Simulation summary

Task: estimate the G0W0@r2SCAN, before the exciton result for lithium selenoindate (R-3m).
Answer: one-shot GW bandgap before subtracting the exciton binding energy 1.99 eV

Q: What does G0W0@r2SCAN, before the exciton give for LiBe4In4Al5Si6N20 (Pc)?
A: The one-shot GW bandgap before subtracting the exciton binding energy is 4.95 eV.